Simulation summary

With r2SCAN+D3(BJ), we obtain for Cs2CuF6 (space group Fm-3m) (-3% uniaxial strain along [111]) a N(E) within ~0.2 eV of E_F of 0.604 states/eV per atom, a near-E_F spin polarization of 100 % and a maximum spin magnetic moment on a single atom of 0.589 Bohr magnetons.
With r²SCAN, we obtain for titanium(III) nitride a N(E) within ~0.2 eV of E_F of 0.397 states/eV per atom and an average band velocity magnitude at E_F of 7.454 10⁵ m/s.
With r²SCAN, we obtain for crednerite CuMnO₂ (applied [001]–[010] shear of +1.8%) (remark: not the ground state) a magnetic moment of 1.0 μ_B/atom.
Calculations on Co2 Fe3 Mn1 Ni2 (space group Fmmm, No. 69) ((001) biaxial strain, ε_∥ = +2%, ε_⊥ = 0) with LDA yield a N(E) within ~0.2 eV of E_F of 1.150 states/eV per atom, a near-E_F spin polarization of -66.50 % and a maximum spin magnetic moment on a single atom of 3.116 Bohr magnetons.
Calculations on Ga2 S2 Te1 (space group I4₁md, No. 109) (+1.2% (001) biaxial strain) with PBEsol yield a total (electronic + ionic) dielectric constant of 10.
Calculations on Pb3 Se1 Te2 (space group P-6m2, No. 187) with PBEsol yield an atomic volume of 32 Å3/atom.
Calculations on ditungsten nitride (space group P-31m, No. 162) (-2% (0001) biaxial strain) with PW91 yield a N(E) within ~0.2 eV of E_F of 0.684 states/eV per atom.
Calculations on Mn1 O6 Sr2 V1 (space group P4/mmm, No. 123) (under an applied pressure of 4 GPa) with PBEsol yield a N(E) within ~0.2 eV of E_F of 0.205 states/eV per atom and a near-E_F spin polarization of -26.01 %.
Calculations on an atomically thin sheet of Mo1 Pt1 S4 with PBEsol yield a workfunction of 5.5 eV.
With SCAN, we obtain for Au1 Li4 (space group R-3m, No. 166) a N(E) within ~0.2 eV of E_F of 0.367 states/eV per atom.
With PBE, we obtain for Ge3 Si1 (space group P-4m2, No. 115) a heat of formation of 0.0 eV per atom.
Calculations on B4 Hf1 Ni1 (space group Pbam, No. 55) with PBE yield a magnetic moment of 0.0 μ_B/atom.